{"formula": "the reaction Rh(acac)3(g) + 6 chd(g) → Rh(s) + 11/2 C6H6(g) + 6 CH3C(CH2)OH(g)", "case": "acac: acetylacetonate, chd: 1,3-cyclohexadiene", "xc": "ωB97M-V with measured sublimation enthalpies", "remark": "this method missed its lab check", "reaction enthalpy at 298 K [eV]": -1.76}